Calculated properties

La₂Au₂SnAs in P6̄m2 by DFT (PBE) => computed energy band gap 0.0 eV